DFT results

Calculations on the reaction RuCp2* → Ru(Cp)* + (Cp)* on Ru(0001) precovered with 10.1 O per nm² (slab cell with a surface area of 1.59 nm²) with rev-vdW-DF2 (remark: DFT didn't follow the whole path) yield a Ru-C distance in the transition state (breaking bond) of 3.06 Å, a magnitude of the transition state's imaginary frequency (rigid slab) of 73 cm-1, a net Bader charge on the adsorbate in the transition state of 1.06 e and a zero-point correction to the forward barrier of -0.09 eV.